We ran r2SCAN+U shifted to the HSE06 gap on Li3Mg2MoO6 [No. 12] and found that its refractive index extrapolated to infinite wavelength is 2.03, its optical dielectric constant is 4.13, its refractive index at 589 nm is 2.22, its birefringence Δn at long wavelengths is 0.157, its Δn(589 nm) is 0.336 and its lowest photon energy with direct absorption coefficient α_dir ≥ 1 μm⁻¹ is 2.03 eV.

When Na7O2I3 [No. 65] is calculated with r2SCAN+rVV10 shifted to the HSE06 gap, the refractive index extrapolated to infinite wavelength is 1.79, the optical dielectric constant is 3.20, the refractive index at 589 nm is 1.84, the birefringence Δn at long wavelengths is 0.010, the Δn(589 nm) is 0.010 and the Abbe's number is 21.

When Rb4BeSb2 [No. 166] is calculated with r2SCAN+rVV10 shifted to the HSE06 gap, the refractive index extrapolated to infinite wavelength is 2.25, the optical dielectric constant is 5.05, the refractive index at 589 nm is 2.71, the birefringence Δn at long wavelengths is 0.369, the Δn(589 nm) is 0.753 and the lowest photon energy with direct absorption coefficient α_dir ≥ 1 μm⁻¹ is 2.28 eV.

When CePaO4 [No. 166] is calculated with r2SCAN shifted to the HSE06 gap, the refractive index extrapolated to infinite wavelength is 2.29, the optical dielectric constant is 5.25, the refractive index at 589 nm is 2.94, the birefringence Δn at long wavelengths is 0.129, the Δn(589 nm) is 0.090 and the lowest photon energy with direct absorption coefficient α_dir ≥ 1 μm⁻¹ is 2.20 eV.

In experiments on PbO (phase not stated), the refractive index is 2.6 (approximate) and the size of the birefringence is 0.13. We ran r2SCAN+rVV10 shifted to the HSE06 gap on plumbous oxide [No. 87] and found that its refractive index extrapolated to infinite wavelength is 2.33, its optical dielectric constant is 5.45, its refractive index at 589 nm is 2.54, its birefringence Δn at long wavelengths is 0.018, its Δn(589 nm) is 0.069 and its lowest photon energy with direct absorption coefficient α_dir ≥ 1 μm⁻¹ is 2.49 eV.

We ran r2SCAN shifted to the HSE06 gap on ordered Cs0.5RbK0.5TeO3 [No. 150] and found that its refractive index extrapolated to infinite wavelength is 1.70, its optical dielectric constant is 2.90, its refractive index at 589 nm is 1.74, its birefringence Δn at long wavelengths is 0.081, its Δn(589 nm) is 0.092 and its Abbe's number is 29.

We ran r2SCAN shifted to the HSE06 gap on tristrontium magnesium disilicate [No. 15] and found that its refractive index extrapolated to infinite wavelength is 1.72, its optical dielectric constant is 2.94, its refractive index at 589 nm is 1.73, its birefringence Δn at long wavelengths is 0.019, its Δn(589 nm) is 0.019 and its Abbe's number is 65.

When Rb2Na2CeS4 [No. 12] is calculated with r2SCAN+rVV10 shifted to the HSE06 gap, the refractive index extrapolated to infinite wavelength is 2.12, the optical dielectric constant is 4.50, the refractive index at 589 nm is 2.36, the birefringence Δn at long wavelengths is 0.156, the Δn(589 nm) is 0.317 and the lowest photon energy with direct absorption coefficient α_dir ≥ 1 μm⁻¹ is 2.41 eV.

When HgPdBr6 [C2/m] is calculated with r2SCAN+rVV10 shifted to the HSE06 gap, the refractive index extrapolated to infinite wavelength is 3.00, the optical dielectric constant is 8.99, the refractive index at 589 nm is 3.07, the birefringence Δn at long wavelengths is 0.349, the Δn(589 nm) is 2.067 and the lowest photon energy with direct absorption coefficient α_dir ≥ 1 μm⁻¹ is 1.48 eV.

We ran r2SCAN shifted to the HSE06 gap on potassium tetrahydridozincate [No. 62] and found that its refractive index extrapolated to infinite wavelength is 1.70, its optical dielectric constant is 2.88, its refractive index at 589 nm is 1.74, its birefringence Δn at long wavelengths is 0.002, its Δn(589 nm) is 0.004 and its Abbe's number is 25.

We ran r2SCAN shifted to the HSE06 gap + spin-orbit coupling on Pb(PF6)Br [No. 1] and found that its refractive index extrapolated to infinite wavelength is 1.77, its optical dielectric constant is 3.12, its refractive index at 589 nm is 1.83, its birefringence Δn at long wavelengths is 0.287, its Δn(589 nm) is 0.364 and its Abbe's number is 15.

When osmium(IV) chloride [No. 65] is calculated with r2SCAN+rVV10 shifted to the HSE06 gap, the refractive index extrapolated to infinite wavelength is 2.29, the optical dielectric constant is 5.24, the refractive index at 589 nm is 2.57, the birefringence Δn at long wavelengths is 0.427, the Δn(589 nm) is 0.686 and the lowest photon energy with direct absorption coefficient α_dir ≥ 1 μm⁻¹ is 2.17 eV.